## Ga4N2PAs in I-42m, No. 121
PBEsol+D3 results
calculated electronic band gap: 0.00 eV

## HfSeTe in P-6m2, No. 187, ε_biax = -1.5% in the (0001) plane
rev-vdW-DF2 results
calculated electronic band gap: 0.00 eV